NiCuTe in F-43m, no. 216 / HISS+SOC (remark: without LO-TO splitting) / top zone-centre optical mode: 223 cm^-1